Calculated properties

In4TeSSe2 (Cm) was studied in r2SCAN+D3(BJ), where its calculated energy band gap equals 0.6 eV. Within DFT-HSE06, chalcopyrite As2MgSn (#122) is found to have a calculated energy band gap of 1.1 eV.